Simulation summary

Calculations on MgHg4S5 in P3m1 with HSE06 yield a calculated min. direct gap of 0.74 eV, a calculated band-gap energy (incl. SOC) of 0.72 eV and a calculated minimum direct band gap with spin-orbit coupling of 0.72 eV.
With r2SCAN, we obtain for Y3Ga11 in Immm an interband imaginary permittivity ε″ at 3 eV of 20 and an interband imaginary permittivity ε″ at 5 eV of 6.7.
Calculations on SrSeS₂ in C2/c, monoclinic with r2SCAN+rVV10 yield an E above hull of 99 meV per atom, an atomization energy per atom of 3.85 eV per atom and a ρ of 3.49 g/cm^3.
With r2SCAN, we obtain for Hf₂RuPt₅ in Pbam, orthorhombic a bare conduction-electron plasma energy E_p of 3.50 eV, a smallest eigenvalue of the unscreened plasma frequency tensor of 3.36 eV, a lowest bulk plasmon energy of 13.52 eV, a solar absorptance of an opaque sample of 46 %, a visible light transmission (VLT) through a 10 nm film of 18 % and a width of the hyperbolic frequency range of 0.00 eV.